Q: What does PBEsol give for CaNiSi2 in Cmcm?
A: The calculated energy band gap is 0.0 eV.

Q: What does r2SCAN give for LiZrCoSi in P-43m, cubic?
A: The average volume per atom is 13 Å3/atom.

Q: What does HSE06 give for HfTa3C3Si in R3m, rhombohedral?
A: The average volume per atom is 13 Å3/atom.

Q: What does rev-vdW-DF2 give for Mn2GeBr6 in P-31m, trigonal (P-31m atomic arrangement with 33% mixed pairs)?
A: The magnetization M is 1.1 μB/atom.